DFT results

1. bare amorphous InGaZnO4: r2SCAN+rVV10 (remark: one small patch, and a learned potential made the glass; a thin slab's edges, which may be those of its other face) absolute VBM position (vacuum level = 0) -7.22 eV, E_CBM (vs. vacuum) -5.28 eV
2. Ga vacancy near the buried interface between amorphous Al2O3 (top) and amorphous InGa3Zn2O8 (bottom), at a depth of 2.2 Å in amorphous InGa3Zn2O8 from interface 1: hybrid DFT (HSE06) (remark: one site in one model; shallow levels aren't counted; the defect moves or rebonds away from this site; includes a wider rearrangement of the stack) stable defect charge at EF − EV = 0, with EV that of a-InGa3Zn2O8 2 e, stable defect charge for the Fermi level at the bottom of the conduction band of amorphous InGa3Zn2O8 -3 e
3. Ge in place of one Cu atom 1.8 Å below the Cu(100) surface: rev-vdW-DF2 height of Ge relative to the top atomic plane of the clean surface -1.71 Å, displacement Δr of Ge from its nominal lattice site 0.04 Å, nearest Ge–Cu separation 2.55 Å, q_Bader(Ge) 0.08 e, Δr_max (host atoms) 0.08 Å
4. elementary step cyclo[C(CHCH)CHCHCHCHCH]* → cyclo[C(CHC)CHCHCHCHCH]* + H* on the Ru(10-15) surface: optB88-vdW//rev-vdW-DF2 (remark: not checked against measurements) ΔE of reaction with adsorbates at infinite separation -0.43 eV
5. zinc-blende InP (No. 216), O_P, charge 0, spin 1/2, about Td symmetry, nucleus: O with 4 In at 2.30 to 2.32 Å, part of the defect and with the most spin: r2SCAN on HSE06 geometries (remark: in a test radical the isotropic part was over 25% off the all-electron value) isotropic part of the ¹⁷O hyperfine tensor -318 MHz, ¹⁷O anisotropic HFCC A_aniso (A∥ = A_iso + 2A_aniso) 0.00 MHz
6. amorphous In-Zn oxide (In:Zn = 5:1), O atom (bonded to 1 In and 2 Zn; 3.29 Å from the defect) at interstitial H (charge +1; as a hydroxyl; nearest metals Zn at 2.6 Å, In at 2.7 Å, Zn at 2.8 Å, In at 2.9 Å and In at 3.2 Å): DFT (r2SCAN) (remark: not checked against measurements; a learned potential made the glass; without the cell's charged background, about 0.2 eV higher per unit of positive charge; with the core hole its sign may differ) initial-state contribution to the O 1s binding energy shift from the average over O atoms in the defect-free film -0.21 eV, O 1s binding energy shift in the initial-state approximation, relative to the same atom without the defect 0.21 eV
7. Pt (No. 225), suspended (111)-oriented film, 0.45 nm in thickness,, 2 ML, T = 300 K, I ∥ [1-21]: PBEsol + non-self-consistent spin-orbit coupling (remark: not checked against measurements) width-normalized ballistic conductance at ΔEF = -0.2 eV 9.70 G₀/nm, width-normalized ballistic conductance at ΔEF = -0.1 eV 9.71 G₀/nm, width-normalized ballistic conductance at ΔEF = +0.1 eV 9.46 G₀/nm, width-normalized ballistic conductance at ΔEF = +0.2 eV 8.36 G₀/nm
8. gaseous IrI3⁺, quartet, cation of: iridium triiodide: ωB97M-V//ωB97X-D3(BJ) (remark: a ground state's spin is unsure) E_elec(S = 1/2) − E_elec(S = 3/2) 0.12 eV
9. pristine α-Al2O3(0001), surface Al atom (bonded to 5 O; 1.6 Å below the adsorbate-free surface's top heavy atom; one of 2 alike) beside intact adsorbed MoOCl4, adsorption density 0.73 nm⁻²: HSE06 ΔSCF on r2SCAN+rVV10 geometries (remark: its lab check passed, but had no case like this; partly dissociated, with a bond stretched by over 18%; its calibration, in a metal, may not carry over; a bond of the surface opens) BE(Al 2p3/2) relative to E_vac of the surface prior to adsorption (single-line experimental calibration) 78.60 eV
10. (101) surface of α-cristobalite SiO2 with 4.9 Q³ silanols/nm², band of the O-H stretch of weakly hydrogen-bonded OH bonded to Si (one mode per cell) at the reacting site before the step O-H* + SiH3(NiPr2) → O-SiH3* + HNiPr2, computational cell 1.6 nm² in area: DFT (PBEsol) (remark: not checked against measurements; rough, from few k-points) sum of the two in-plane components of the infrared intensity per cell 540 km/mol
11. gas-phase reaction TiH(OtBu)3 → Ti(OtBu)2 + tBuOH: r2SCAN-D4//PBE0-D3(BJ) (remark: not checked against measurements; the saddle lies below the separated products; the program warned about an electronic state; the products need a change of spin) ΔH‡ (298 K), one step 248.3 kJ mol⁻¹
12. TS geometry for migration of atomic carbon into Ta(110), carbon coverage 1.6 nm⁻², connecting the most favorable sites at most 2.15 Å and 2.15–4.3 Å beneath the surface: rev-vdW-DF2 Δr_max (host atoms) 0.29 Å, strain energy in the host matrix 1.04 eV
13. wurtzite AlN (P63mc), C on N's site next to a vacancy of N, in its lowest form at each charge: DD-r2SCAN (remark: not checked against measurements) relaxation volume in charge state 0 2.8 Å3, slope of the defect formation energy versus biaxial strain in the (001) plane (tensile positive) for charge state 0 -95 meV/%, strain sensitivity of the defect formation energy under [100] uniaxial tensile stress, signed minimum over orientations (q = 0) -38 meV/%, strain derivative of the defect formation energy for uniaxial stress along [100] (tensile strain positive), charge state 0, maximum over defect orientations -24 meV/%
14. TiN(111), with a full layer of O in the places of the next N, and H on one O in three versus amorphous SiO2 with 4.1 OH per nm², initial uptake of tricarbonyl(1,3-cyclohexadiene)ruthenium with no inhibitor, precursor at 10 Pa: transition-state theory on r2SCAN+rVV10 (no better than guessing on published processes) (remark: this method missed its lab check on sticking probabilities; first steps on ideal surfaces, not a film's selectivity; one patch of a glass that a learned potential made; the limits are for a further step that takes 1 s or no time; the slab has a lower form; this approach missed its lab check on selectivity; uptake on SiO2 may be too low) lower limit of log10 of the uptake rate on oxidized TiN over that on SiO2 at 150 °C -9.9, lower limit of log10 of the uptake rate on oxidized TiN over that on SiO2 at 250 °C -7.6, lower limit of log10 of the uptake rate on oxidized TiN over that on SiO2 at 350 °C -6.0, upper estimate of the log10 relative uptake rate, surface-oxidized TiN versus SiO2, at 150 °C -2.1, upper estimate of the log10 relative uptake rate, surface-oxidized TiN versus SiO2, at 250 °C 1.1, upper estimate of the log10 relative uptake rate, surface-oxidized TiN versus SiO2, at 350 °C 1.0
15. L12 Al3Sc(111) / 4 atomic planes of rock-salt TiN(001) / L12 Al3Sc(111) junction, stacked bottom to top, 3:10:3 surface unit cells, max. strain 2.3%, parallel close-packed directions, aligned electrodes: r2SCAN + Landauer transport (remark: this method missed its lab check on sharp joins of pure metals; an idealized interface) specific resistance (resistance × area) 4.63 fΩ m², R̄ 71.5 %, area-normalized Landauer conductance 0.1545 ×10¹⁵ S/m²
16. Sc-doped m-Hf0.5Zr0.5O2 (P21/c), 6.25 cat% Sc, with 1.56% compensating O vacancies, epitaxial constraint: polar phase (001), biaxial strain -3%, orientation of lowest energy for this phase, 1 SQS, Hf15Zr15Sc2O63: DFT (r2SCAN) (remark: not checked against measurements) energy referenced to the polar Pca21 film -44.2 meV per formula unit
17. amorphous mixed oxide of indium, gallium and zinc in the atomic proportions 2:2:1, Ga atom (bonded to 4 O at 1.84 to 1.89 Å), no defects, quench #8: HSE06 on r2SCAN geometries (remark: such values missed their lab check; a learned potential made the glass; the sign means little, as η is near 1) ⁷¹Ga NMR quadrupolar coupling parameter C_Q 16.3 MHz
18. SiClI adsorbed on Si-terminated MnP-type RhSi(011) (axes b < a < c): optB88-vdW//rev-vdW-DF2 (remark: the same calculation in rev-vdW-DF2 missed its lab check) formation energy (gas-phase reference states: HCl, SiH4, HI, H2) -3.04 eV
19. the reaction MoOCl4* → MoOCl3* + Cl* on Si-terminated tetragonal MoSi2(112) precovered with 16.9 Si per nm², 1.24 nm² cell: harmonic transition-state theory on rev-vdW-DF2 (remark: this method missed its lab check on clean surfaces' barriers; the layer has a lower arrangement that the search missed; the saddle has no imaginary mode on a rigid slab; the surface itself rearranges; counts from the reactant's rearranged layer; the saddle is mainly another motion than the bond's breaking; may be too fast, as any rise to the separated fragments isn't counted) base-10 logarithm of the reactive sticking coefficient at 300 °C 0.0
20. dissociative electron capture by gaseous GaF(OH) to give Ga(OH) + F⁻: ωB97M-V//ωB97X-D3(BJ) (remark: not checked against measurements) thermodynamic threshold energy at 0 K -0.22 eV
21. an isolated pair of neutral N and Bi atoms, lowest electronic state found, relative to the separate atoms: scalar-relativistic CCSD(T) (remark: not checked against measurements) pair interaction energy at an interatomic distance of 0.3 Å 3732.7 eV, pair interaction energy at an interatomic distance of 0.35 Å 2527.8 eV, pair interaction energy at an interatomic distance of 0.4 Å 1779.7 eV, pair interaction energy at an interatomic distance of 0.45 Å 1290.2 eV, pair interaction energy at an interatomic distance of 0.5 Å 953.3 eV, pair interaction energy at an interatomic distance of 0.6 Å 539.4 eV
22. polar orthorhombic (space group No. 29) ZrO2 with Sc on 6.25% of cation sites, compensating V_O on 1.56% and uncompensated V_O on 1.56% of O sites, 0 GPa, Zr30Sc2O62 quasirandom supercell, single configuration: DFT (LDA) (remark: not checked against measurements) direction-averaged clamped-strain static permittivity 25.1, mean high-frequency relative permittivity 5.70, clamped static relative permittivity along a (long axis) 21.2, εb at fixed strain (static) 26.4, static relative permittivity εr along the polar c-axis at constant strain 27.8
23. Zn-doped rutile TiO2 with 2 Zn replacing Ti and 2 O vacancies per 8 formula units, space group P1, lowest-energy configuration sampled, fully relaxed at zero pressure, a ≤ b in the parent rutile frame: PBEsol on r2SCAN+rVV10 geometries (remark: not checked against measurements; the rutile cell is probably only metastable) mean Born effective charge Z*aa of Zn 1.93 e, site-averaged b-axis Born effective charge of zinc 1.98 e, average Born effective charge of Zn along the c axis 2.67 e, mean Born effective charge Z*aa of Ti 5.50 e, site-averaged b-axis Born effective charge of titanium 5.46 e, average Born effective charge of Ti along the c axis 5.81 e
24. cod adsorbed on Al/Ir-terminated IrAl(110), cod: 1,5-cyclooctadiene: detailed balance with unit sticking on r2SCAN+rVV10//rev-vdW-DF2 (remark: the same calculation in rev-vdW-DF2 missed its lab check on binding energies) log10 of the desorption rate constant in s⁻¹ at 200 °C -4.2, log10 of the desorption rate constant in s⁻¹ at 300 °C -0.2, log10 of the desorption rate constant in s⁻¹ at 400 °C 2.6
25. Cu1 Y1 (No. 221): RPBE + Boltzmann transport with electron-phonon scattering (remark: the same calculation in r2SCAN missed its lab check) resistivity due to electron-phonon scattering at 295 K 17.0 micro-ohm cm, electron mean free path at 295 K, ρλ/ρph 7.03 nm
26. Si(111) with one H on each top Si atom, etch step (*Si)SiCl3 + Cl(g) → *Si• + SiCl4(g) (Cl• breaking the last Si-Si back bond), periodic surface cell, 1.15 nm² in area: HSE06-D3(BJ)//r2SCAN+rVV10 (remark: this method missed its lab check on barriers; a barrierless path may exist; a lower path may exist; its electronic state is in doubt; semilocal DFT tends to lower or remove radicals' barriers; the saddle covers only part of the step; the saddle may be that of another motion) Ea from the adsorbed state -0.02 eV, reverse barrier from the adsorbed products 1.61 eV
27. the gas-phase dissociative ionization e⁻ + ScH → Sc⁺ + H + 2 e⁻: PBE0-D3(BJ)//ωB97X-D3(BJ) (remark: not checked against measurements; a ground state's spin is unsure) thermodynamic threshold energy at 0 K 8.64 eV
28. bare NiAl(110), F atom (bonded to C; one of 3 alike) of intact adsorbed CF3COOH, coverage 1.08 per nm²: r2SCAN ΔSCF on r2SCAN+rVV10 geometries (remark: its lab check passed, but had no case like this) F 1s BE (vs. EF, one-point calibration to experiment) 687.48 eV
29. amorphous mixed oxide of indium, gallium and zinc in the atomic proportions 4:2:3, H atom (neighbours Zn at 1.62 Å (which has 3 O), In at 2.01 Å (5 O); nearest O at 2.65 and 2.70 Å) at an O vacancy holding one H (charge +1; as H on metal; the missing O was bonded to 3 In and 1 Zn; nearest metals In at 1.9 Å, Zn at 2.0 Å, In at 2.5 Å, In at 3.1 Å and Zn at 3.5 Å): LAK on r2SCAN geometries (remark: such values missed their lab check, which had only other elements; a learned potential made the glass) C_Q (e²qQ/h) of ²H 0.077 MHz, EFG asymmetry parameter η 0.15
30. gaseous PCl⁻, doublet, anion of: phosphorus monochloride: ωB97X-D3(BJ) stockholder (Hirshfeld) charge on P -0.66 e, stockholder (Hirshfeld) charge on Cl -0.34 e, Hirshfeld spin population on the P atom 0.91, Hirshfeld spin population on the Cl atom 0.09
31. formation of Mo(CO)2* and NH2* from Mo(NH2)(CO)2* on the Mo/N-terminated (001) facet of β-phase Mo2N: r2SCAN+rVV10//rev-vdW-DF2 (remark: the same calculation in rev-vdW-DF2 missed its lab check; the surface itself rearranges) forward activation barrier from the adsorbed reactant 1.50 eV
32. dissociation of adsorbed CH3CH into adsorbed CH3C and adsorbed H on the Ru/Si-terminated (110) surface of CsCl-type RuSi: harmonic transition-state theory on RPBE//rev-vdW-DF2 log10 kf(200 °C) in s⁻¹ 11.6, log10 kf(300 °C) in s⁻¹ 11.9, log10 kf(400 °C) in s⁻¹ 12.1, log10 kb (s⁻¹ per site, unit coverages) at 300 °C 9.9